Calculated properties

compound  symmetry  system  functional  remark  result
the gas-phase dissociative electron attachment e⁻ + HSCH2CH2SH → HSCHCH2SH⁻ (as loosely held pieces) + H  -  parent molecule: 1,2-ethanedithiol  CCSD(T)//ωB97X-D3(BJ)  not checked against measurements  thermochemical reaction threshold ΔE(0 K) 1.52 eV
single gas-phase pair of neutral K and Mo atoms  -  lowest electronic state found, positive when Mo carries the partial positive charge  scalar-relativistic r2SCAN  -  μ(R = 2 Å) -5.47 D; μ(R = 2.2 Å) -5.13 D; μ(R = 2.4 Å) -4.67 D; μ(R = 2.6 Å) -4.38 D; μ(R = 2.8 Å) -4.30 D; μ(R = 3 Å) -4.24 D
anatase TiO2  I4_1/amd, no. 141  vanadium substituting for Ti, most stable configuration of each charge state  HSE  an unsure charge correction; the supercell may bias an open shell's anisotropy; not checked against measurements  change in charged-state formation energy at EF = VBM, q = -1, hydrostatic ΔV/V = +1.5% -29 meV; formation enthalpy change of the defect in charge state -1 with +2% equibiaxial strain in the (001) plane, Fermi energy at the valence-band edge -183 meV; strain-induced shift in formation energy for the lowest-energy defect orientation, uniaxial stress along [100], +1% strain, q = -1, EF = E_VBM -55 meV
bare Ni(100) following sulfur adsorption, 4.2 × 10¹⁴ cm⁻² S added  -  lateral cell area of 0.96 nm²  r2SCAN+rVV10  -  mean net atomic charge (Bader) before modification, surface Ni that gains 1 added S neighbors -0.01 e; post-modification mean Bader charge of surface Ni bound to 1 added S 0.13 e; mean d(Ni–Ni) of intact back bonds, pre-modification, surface Ni receiving 1 added S 2.428 Å; average backbond length to Ni after the modification for surface Ni bound to 1 of the added S (intact backbonds only) 2.446 Å
amorphous In-Zn mixed oxide with a molar In-to-Zn ratio of 1:1  -  O atom (neighbours Zn at 1.92 Å (which has 4 O), Zn at 1.92 Å (4 O), In at 2.24 Å (5 O), In at 2.44 Å (6 O)), quenched, defect-free, sample ID 2, 1 eV broadening applied, energy calibrant: measured ZnO peak  r2SCAN with a full core hole  not checked against measurements; a learned potential made the glass  X-ray absorption cross-section σ at O K-edge peak 1 of 3 0.95 Mb; O K-edge XANES peak height (absolute cross section, 2nd of 3 peaks) 1.01 Mb; σ_peak (O K-edge XAS, peak 3 of 3) 0.45 Mb
transition state of the gas-phase ligand exchange Pt(acac)2 + SiH2Cl2 → Pt(acac)Cl + SiH2ClOC(CH3)(CHC(CH3)(O))  -  singlet path, step 2 of 2; acac: acetylacetonate  ωB97X-D3(BJ)  -  Si–O distance (bond formed in the reaction) 1.75 Å; Mayer bond order of the Si–O bond formed in the reaction 0.85
GaCl(NH2)⁻(g) → GaCl(g) + NH2⁻(g)  -  -  ωB97M-V//ωB97X-D3(BJ)  not checked against measurements  0 K dissociation energy 2.96 eV
Ir  Fm-3m, no. 225  Li in solid solution  RPBE on r2SCAN geometries  the same calculation in r2SCAN missed its lab check on differences between solutes  Q_vac (equilibrium, from the most stable site) 3.80 eV
gas-phase ion-pair formation e⁻ + Al(NEtMe)3 → Al(NEtMe)2⁻ + NEtMe⁺ (rearranged) + e⁻  -  -  r2SCAN-D4//ωB97X-D3(BJ)  not checked against measurements  thermochemical reaction threshold ΔE(0 K) 7.89 eV
reaction of Si(SiH3)2(OH)-SiH3 with H2O2/HF in water (Si-Si bond oxidation, silicon cluster model)  -  one-step oxidation by 1 molar preassociated etchant with 3 added explicit waters  r2SCAN-D4/SMD//B3LYP-D4  this method missed its lab check  reactant-complex free energy at 25 °C, referenced to the free reactants 17.1 kJ/mol; Gibbs energy of the transition state relative to the separated reactants (2 Si-O bonds form, Si-Si breaks, O-O breaks and 3 H transfers, 25 °C) 61.5 kJ/mol; free energy of the product complex with respect to the isolated reactants at 25 °C -494.9 kJ/mol
Si(100)-(2×1), with one NH2 and one H on each dimer, and every NH2 on the same side of the row  -  recoil ejection of NH2 from the surface, T = 0 K, supercell area 1.18 nm², one trajectory following a 4.814 eV outward normal recoil of the whole NH2 species, with its N atom 0.61 Å deeper than the topmost atom and 1 N–Si bond to the surface  r2SCAN molecular dynamics  -  max. displacement in the slab as the NH2 group gets clear 0.39 Å
protonolysis reaction MoF6 + HN(CH3)2 → Mo(N(CH3)2)F5 + HF in the gas phase  -  -  transition-state theory with Eckart tunneling on CCSD(T)//ωB97X-D3(BJ)  the same calculation in ωB97M-V missed its lab check on rates; its basis overbinds saddles with such heavy atoms, so the barrier is probably too low  decadic logarithm of the reaction rate constant in cm³ per molecule per second at 100 °C in the high-pressure limit -20.1; decadic logarithm of the reaction rate constant in cm³ per molecule per second at 200 °C in the high-pressure limit -18.9; decadic logarithm of the reaction rate constant in cm³ per molecule per second at 300 °C in the high-pressure limit -18.1; decadic logarithm of the reaction rate constant in cm³ per molecule per second at 400 °C in the high-pressure limit -17.5
gaseous B2H6  -  name: diborane  ωB97X-D3(BJ)  -  R_B–B 1.756 Å; d_min(B–H) 1.191 Å
β-Si3N4  P63/m  As on N's site, on the N site with 3 Si neighbours at a mean 1.74 Å, net spin 1 μB at charge -1 and 0 μB at charge -2, in a metastable form at charge -1  r²SCAN  one charge is never the lowest (negative U); such barriers missed their lab check, and real ones can be far lower  classical barrier for electron capture at charge state -1 (configuration-coordinate diagram) 0.25 eV; Marcus barrier height for electron trapping at the defect with charge -1 0.36 eV; Marcus hole-capture barrier, q = -2 1.31 eV
(101)-twinned MnP-type NiSi with Ni replaced by P at the twin boundary  -  segregant areal density 1.98 nm^-2  r2SCAN + Landauer transport  this method missed its lab check on pure metals' clean boundaries; a lower structure may exist; may not be converged  added area-specific resistance vs. the undoped boundary -0.23 fΩ m²; resistance–area product (RA) 1.45 fΩ m²; mean electron reflection probability 47.5 %; Landauer G/A 0.3281 ×10¹⁵ S/m²
conversion of adsorbed CH3C(CH)O and adsorbed oxygen into adsorbed CH3C(C)O and adsorbed OH on Cu(111)  -  -  RPBE//rev-vdW-DF2  -  reaction barrier referenced to the separately adsorbed reactants 1.27 eV
chlorine incorporated in place of oxygen in an amorphous oxide of In, Ga and Zn in the atomic ratio 3:2:1  -  avg. over sites  HISS  a learned potential made the glass; not checked against measurements  incorporation energy of ½Cl2 into the O vacancy (initial charge 0, final charge +1, Fermi energy at the CBM, negative if exothermic) -2.01 eV; incorporation energy of ½Cl2 into the O vacancy (initial charge +2, final charge +1, Fermi energy at the CBM, negative if exothermic) -2.46 eV
clean Ru(0001)  -  reaction RuCpEt(CO)2 → Ru(C5H5)Et(CO)* + CO* (RuCpEt(CO)2 = dicarbonyl(cyclopentadienyl)(ethyl)ruthenium) at a full inhibitor layer of (dimethylamino)trimethylsilane (bound by SiMe3(NMe2) → SiC5H14N* + ½ H2; 1.9 per nm²), less one molecule per cell,, lateral cell area: 1.57 nm²  r2SCAN+rVV10  not checked against measurements  energy of the transition state with respect to the separated reactants -2.79 eV; activation energy Ea referenced to the adsorbed state 0.48 eV; transition-state energy difference between the inhibited and uninhibited surfaces (inhibited − uninhibited, each at its best site) 0.38 eV; ΔE_rxn (separated reactants → adsorbed products) -3.38 eV
the gas-phase dissociation InMe(dmae) → In(dmae) + CH3  -  dmae: 2-dimethylaminoethoxo  B2GP-PLYP-D3(BJ)//ωB97X-D3(BJ)  not checked against measurements  D_0 0.66 eV
OH-terminated amorphous HfO2 (6.7 OH nm⁻²)  -  reaction [C6H13S]* + HfCp(NMe2)3 → NMe2* + [C6H13S]Hf(C5H5)(NMe2)2 (HfCp(NMe2)3 = (cyclopentadienyl)tris(dimethylamido)hafnium) at a full inhibitor layer of hexanethiol (bound by HexSH + OH* → C6H13S* + H2O; 4.2 per nm²), less one molecule per cell,, lateral cell area: 1.19 nm²  HSE06-D3(BJ)//r2SCAN+rVV10  not checked against measurements; one patch of a glass that a learned potential made  ΔE_rxn (separated reactants → adsorbed products) -0.92 eV; ΔE_rxn (separated reactants → separated products) 0.06 eV
the gas-phase dissociation InCl3(AsH3) → InCl3 + AsH3  -  -  B2GP-PLYP-D3(BJ)//ωB97X-D3(BJ)  not checked against measurements  D_0 0.70 eV
otherwise H-covered Ge(110)  -  band of the bend of GeH bonded to three Ge (the lower in wavenumber of 2 such; one mode per cell) at the reacting site after the step GeH3* → GeH* + H2(g) (at two bonded surface atoms (Ge-GeH3 and Ge-H)), 1.4 nm² cell  r2SCAN+rVV10  the product may have lower forms  harmonic vibrational wavenumber ν̃ 559 cm-1; harmonic frequency of the deuterated isotopologue (D replacing H) 398 cm-1
HCOOH* dissociation to COOH* + H* at the (111) surface of rhodium  -  -  harmonic transition-state theory on optB88-vdW//rev-vdW-DF2  the same calculation in rev-vdW-DF2 missed its lab check on barriers; the saddle is mainly another motion than the bond's breaking  log10 of the rate constant of the forward reaction in s⁻¹ at 200 °C 7.8; log10 of the rate constant of the forward reaction in s⁻¹ at 300 °C 8.7; log10 of the rate constant of the forward reaction in s⁻¹ at 400 °C 9.3; log10 of the site-normalized backward rate constant in s⁻¹ at unit coverages, 300 °C 4.0; log10 of the reaction probability per incident gas molecule at 300 °C -1.3
aqueous oxidation of the Si-H bond of Si(SiH3)(CH3)(OH)-H (a cluster model of silicon with carbon) by HO2⁻  -  microsolvated by 3 additional H2O, c(etchant) = 1 mol/L, oxidation in multiple steps  ωB97M-V/SMD//B3LYP-D4  this method missed its lab check; the change with temperature is unreliable  Gibbs free energy of activation ΔG‡ at 80 °C for the greatest climb from the reactants or any previously reached minimum 70.8 kJ/mol; log10 k (Eyring, per bond, k in s⁻¹, 80 °C, 1 M etchant) 2.4